First-principles data

| Formula | Case | Theory | Remark | Adsorption energy per adsorbate averaged over the adlayer, 6.4 per square nanometre, negative if bound [eV] | Adsorption energy per adsorbate averaged over the adlayer, 7.6 per square nanometre, negative if bound [eV] |
|---|---|---|---|---|---|
| adlayer of CO on Si-terminated IrSi(011) (axes b < a < c) | 1.57 nm² cell | r2SCAN+rVV10//rev-vdW-DF2 | not checked against measurements; lies above a mixture of thinner and denser layers in rev-vdW-DF2 | -1.40 | -1.30 |